compound	space group	method	shear elastic modulus [GPa]	modulus of elasticity in tension [GPa]	Poisson coefficient	theoretical density [g cm⁻³]	bulk modulus of elasticity [GPa]	A^U
K2CuH2F8	P21/c	r2SCAN	11.5	28.7	0.25	2.84	18.1	0.83
HfTe4Cl6	P-1	r2SCAN+rVV10	6.8	18.1	0.33	4.46	16.5	4.6
LaCu2Zn	P63/mmc	r2SCAN	29.5	78.5	0.33	7.14	74.2	0.37
LiCo2Ge	Fm-3m	r2SCAN	105	249	0.18	7.61	131	0.34
Y-Pd-Zn-In compound YPdZnIn	F-43m	r2SCAN	30.6	82.9	0.35	8.05	94.7	0.98
Mg2Ir5SiB2	P4/mbm	r2SCAN	126	326	0.29	14	258	0.22
Sc4Co2RhGa	R-3m	r2SCAN	61.4	154	0.25	5.80	105	0.08
Ce6Mg23Ge	Fm-3m	r2SCAN	22.3	56.1	0.26	3.15	39.0	0.76
hexagonal Cs2NaFeF6	R-3m	r2SCAN+U	19.5	50.1	0.28	4.43	38.7	0.08
NiV2S4 (nickel vanadium sulfide)	C2/m	r2SCAN	54.9	134	0.22	4.26	80.5	0.19
Rb2NiF4 (rubidium nickel fluoride)	I4/mmm	r2SCAN+U	22.0	57.4	0.30	4.43	48.0	1.2
Ca-Y-Bi compound CaY4Bi5	Immm	r2SCAN+rVV10	28.0	71.8	0.28	7.57	54.5	2.0